* gaseous Zr(NEt2)2, name: bis(diethylamido)zirconium: B2GP-PLYP-D3(BJ)//ωB97X-D3(BJ) (remark: not checked against measurements; spin-contaminated) vertical detachment energy of the anion 0.32 eV
* gaseous Ti(NEtMe), name: (ethylmethylamido)titanium: r2SCAN-D4//ωB97X-D3(BJ) (remark: not checked against measurements) vertical detachment energy of the anion 0.52 eV
* gaseous SnMe3F, name: fluorotrimethyltin: PBE0-D3(BJ)//ωB97X-D3(BJ) (remark: not checked against measurements; the ion is at best metastable) vertical detachment energy of the anion 1.50 eV
* gaseous FeS2, name: iron disulfide: B2GP-PLYP-D3(BJ)//ωB97X-D3(BJ) (remark: not checked against measurements) vertical detachment energy of the anion 3.88 eV
* gaseous RuH2(PF3)2, name: dihydridobis(trifluorophosphine)ruthenium: ωB97M-V//ωB97X-D3(BJ) (remark: not checked against measurements; spin-contaminated) vertical detachment energy of the anion 4.07 eV
* gaseous c-C4F6, name: hexafluorocyclobutene: PBE0-D3(BJ)//ωB97X-D3(BJ) (remark: not checked against measurements) vertical detachment energy of the anion 2.27 eV
* gaseous CrF2, name: chromium difluoride: r2SCAN-D4//ωB97X-D3(BJ) (remark: not checked against measurements; an electronic state is unsure) vertical detachment energy of the anion 2.13 eV
* gaseous Rh(CO)(PF3), name: carbonyl(trifluorophosphine)rhodium: ωB97M-V//ωB97X-D3(BJ) (remark: not checked against measurements; unsure, as CCSD(T) disagrees) vertical detachment energy of the anion 2.65 eV
* gaseous C2F5CH=CH2, name: 3,3,4,4,4-pentafluoro-1-butene: ωB97M-V//ωB97X-D3(BJ) (remark: not checked against measurements; the ion is at best metastable) vertical electron detachment energy of the strongly stretched anion 2.10 eV
* gaseous ZnEt2(OH2), name: aquadiethylzinc: ωB97M-V//ωB97X-D3(BJ) (remark: not checked against measurements; the ion is at best metastable) vertical detachment energy of the anion (weakly bound fragments) 0.59 eV
* gaseous Co2(CO)8, name: dicobalt octacarbonyl: ωB97M-V//ωB97X-D3(BJ) (remark: not checked against measurements; spin-contaminated) VDE of the anion after isomerisation 2.63 eV
* gaseous MoCpH, name: (cyclopentadienyl)hydridomolybdenum: r2SCAN-D4//ωB97X-D3(BJ) (remark: not checked against measurements) vertical detachment energy of the anion 1.22 eV
* gaseous ZnHI, name: hydridoiodozinc: B2GP-PLYP-D3(BJ)//ωB97X-D3(BJ) (remark: not checked against measurements; probably a little low, as the bonds to iodine come out too short) vertical detachment energy of the anion 1.46 eV
* gaseous Se(OEt)2, name: diethoxoselenium: ωB97M-V//ωB97X-D3(BJ) (remark: not checked against measurements; spin-contaminated) vertical detachment energy of the anion 2.79 eV
* gaseous In(allyl), name: (allyl)indium: r2SCAN-D4//ωB97X-D3(BJ) (remark: not checked against measurements) vertical detachment energy of the anion 0.45 eV
* gaseous ClO2F, name: fluorodioxochlorine: ωB97M-V//ωB97X-D3(BJ) (remark: not checked against measurements; spin-contaminated) vertical electron detachment energy of the strongly stretched anion 3.97 eV
* gaseous Ir(OMe)2, name: dimethoxoiridium: r2SCAN-D4//ωB97X-D3(BJ) (remark: not checked against measurements) vertical detachment energy of the anion 1.89 eV
* gaseous CdO, name: cadmium monoxide: B2GP-PLYP-D3(BJ)//ωB97X-D3(BJ) (remark: not checked against measurements) vertical detachment energy of the anion 1.85 eV
* gaseous ZrMe(OMe), name: methoxo(methyl)zirconium: r2SCAN-D4//ωB97X-D3(BJ) (remark: not checked against measurements) vertical detachment energy of the anion 0.55 eV
* gaseous Mn(CO), name: carbonylmanganese: CCSD(T)//ωB97X-D3(BJ) (remark: not checked against measurements; spin-contaminated) vertical detachment energy of the anion 1.12 eV
* gaseous W(PH3), name: (phosphine)tungsten: r2SCAN-D4//ωB97X-D3(BJ) (remark: not checked against measurements) VDE of the anion after isomerisation 1.17 eV
* gaseous GeMe3(OCH2CF3), name: trimethyl(2,2,2-trifluoroethoxy)germane: B2GP-PLYP-D3(BJ)//ωB97X-D3(BJ) (remark: not checked against measurements; the ion is at best metastable) vertical detachment energy of the anion 1.37 eV
* gaseous BMe2(NH3), name: amminedimethylboron: B2GP-PLYP-D3(BJ)//ωB97X-D3(BJ) (remark: not checked against measurements; the ion is at best metastable) vertical detachment energy of the anion (weakly bound fragments) 0.51 eV
* gaseous SiMe2Cl2, name: dichlorodimethylsilane: CCSD(T)//ωB97X-D3(BJ) (remark: not checked against measurements; the ion is at best metastable) vertical detachment energy of the anion 2.13 eV